| compound | space group | case | method | remark | result |
|---|---|---|---|---|---|
| hexagonal Ti4Ni3 | P6/mmm, No. 191 | - | vdW-DF3-opt1 | - | average DOS within approximately ±0.2 eV of the Fermi level 0.976 states/eV per atom |
| hexagonal NaAlAsH | P63mc, No. 186 | - | HSE06 | without LO-TO splitting | highest optical phonon frequency at Γ 1668 cm^-1 |
| tetragonal AgGaGeSe4 | I-4, No. 82 | [100] axis strained uniaxially by +2.4% | r²SCAN | - | static relative permittivity 10.2 |
| CsInS2 | I4/mcm | - | r²SCAN | - | calculated min. direct gap 2.669 eV |
| Rb2Cu2SSe | Amm2 | on the lattice of Cs2Cu2SSe | PBEsol | without LO-TO splitting | highest optical phonon frequency at Γ 402 cm^-1 |
| Cd2OS | P3m1 | at 2 GPa | optPBE-vdW | without LO-TO splitting | highest optical phonon frequency at Γ 406 cm^-1 |
| In3Al2AsSb4 | R3m | at 0.5 GPa | HSE12 | - | calculated min. direct gap 0.568 eV |
| cubic V2MoCr | Fm-3m, No. 225 | under uniaxial strain of +1.5% in the [110] direction, other dimensions fixed | PBEsol | - | frequency of the lowest Γ-point optical mode (negative values denote imaginary frequencies) 234.7 cm^-1 |
| orthorhombic SrO2 | Pna21, No. 33 | - | PET-OMat-S (machine-learned potential) | - | frequency of the highest optical mode at Γ in the computed cell 839.8 cm^-1 |
| monoclinic Rb2Zn2OSe2 | C2/m, No. 12 | - | HSE06 | - | calculated energy gap 2.95 eV |
| tetragonal TlNaCdSnS4 | I-4, No. 82 | - | MS0 | - | hole effective mass mh* harmonically averaged over directions 1.535 m₀ |
| Nb3VZn2C2 | P3m1 | - | PBEsol | doubtful | phonon-limited in-plane resistivity ρab at 300 K 70.31 μΩ cm; phonon-limited electrical resistivity ρc at 300 K 86.66 μΩ cm; total EPC strength λ 0.386; electron mean free path λ (300 K) 4.875 nm |